Simulation summary

crystal	symmetry	system	theory	result
ordered YNi4Si0.5Ge0.5	Immm, No. 71	(001) plane strained biaxially by +1%	PET-MAD-S 1.6 (machine-learned potential)	energy relative to the unstrained cell 2.262 meV/atom; mean in-plane stress, positive in tension 2.685 GPa
Au3 Ta5	P4/mmm, No. 123	-	MACE-MPA-0 (machine-learned potential)	elastic constant C11 277.9 GPa; elastic constant C12 130.6 GPa; elastic constant C13 139.5 GPa; elastic constant C33 229.7 GPa; elastic constant C44 49.19 GPa
C2 In1 Mg1 Ta4	P-6m2, No. 187	cell parameters taken from MgZr4InC2	DFT-PBEsol	calculated band gap 0.0 eV
HfZrMoO6	Cm	-	DFT (r2SCAN)	lattice constant a 15.47 Å; lattice constant b 3.313 Å; lattice constant c 4.062 Å; density 7.623 g/cm³; mean distance to the nearest neighbour 2.068 Å; β of the conventional cell 104.9 °